Simulation summary

- transition state of the gas-phase protolysis Cu(acac)2 + (CH3)2NNH2 → Cu(CH3N(CH3)NH)(acac) + Hacac, doublet path; Hacac: acetylacetone (enol), acac: acetylacetonate: ωB97X-D3(BJ) length of the breaking Cu–O bond 2.27 Å, Cu-O Mayer bond order (breaking bond) 0.16, length of the breaking H–N bond 1.37 Å, H-N Mayer bond order (breaking bond) 0.36, Cu-N distance (forming bond) 1.95 Å, Mayer bond order of the forming Cu-N bond 1.02